crystal; space group; case; method; result
Mo₂TaTe₅I; Pmmn; -; r2SCAN; bulk elastic modulus 27 GPa
InBaGeF; P4/nmm; (101) surface plane; r2SCAN+rVV10; specific surface energy 0.69 J/m^2
Re₃WZr₂; R3̄m; (202̄5) surface plane; r2SCAN; work function 3.76 eV
CaBaSi₂N₄; Pbcm; -; r2SCAN+rVV10; cell volume per atom 13.8 Å³/atom
CuY₂LiSe₄; Pmn2₁; -; r2SCAN; bulk elastic modulus 58 GPa
TcMoCsO₇; Pnnm; (301) surface plane; r2SCAN+U+rVV10; specific surface energy 0.38 J/m^2
Ni₁₂CsN₄; P4/mmm; -; r2SCAN; cell volume per atom 15.0 Å³/atom
CoNpC; P4₂/mmc; -; r2SCAN; "volumetric mass density 10.89 g/cm3; signed distance to the hull of all other phases (positive above) 46 meV atom⁻¹; cohesive energy per atom 5.73 eV atom⁻¹; electronic density of states at the Fermi level N(EF) 0.84 per eV per atom"
Hf₄AsN₄Te; P6̄m2; -; r2SCAN; cell volume per atom 15.7 Å³/atom
Rh₄Mg₈Ca₂Na; I4/mmm; (001) surface plane; r2SCAN; specific surface energy 0.91 J/m^2
Ir₂Os; Cmcm; (010) surface plane; r2SCAN; work function 5.33 eV
TaMoC2; P63/mmc; -; PBEsol; bulk elastic modulus 352 GPa
Pd₃Ni₁₃B; R3̄m; -; r2SCAN; "maximum local moment m_max 0.87 Bohr magnetons; saturation magnetic polarisation Js 0.55 T; abs(P(EF)) 68 %; energy change from FM to the most stable non-FM ordering 20 meV per magnetic atom"
takedaite (tricalcium diborate); -; (011̄2) surface plane; r2SCAN; specific surface energy 0.85 J/m^2
Co3NiSi4; P21; -; r2SCAN; "volumetric mass density 6.79 g/cm3; signed distance to the hull of all other phases (positive above) 13 meV atom⁻¹; cohesive energy per atom 5.15 eV atom⁻¹; electronic density of states at the Fermi level N(EF) 0.41 per eV per atom"
Cr₃CoCl₁₂; R3̄; -; r2SCAN+U+rVV10; formation energy per atom -1.25 eV atom⁻¹